Within transition-state theory on r2SCAN+rVV10, a single Ru adatom at an A step (with a square microfacet) of Cu(111) (remark: this method missed its lab check on barriers; the adatom is metastable, as it's lower once it enters or rearranges the surface) is found to have a single-path rate of adatom descent at the step via the hopping mechanism at 25 °C of 0.0059 s⁻¹, a single-path rate of adatom descent at the step via the hopping mechanism at 100 °C of 5.1 s⁻¹, a single-path rate of adatom descent at the step via the hopping mechanism at 250 °C of 11000 s⁻¹ and a single-path rate of adatom descent at the step via the hopping mechanism at 400 °C of 790000 s⁻¹.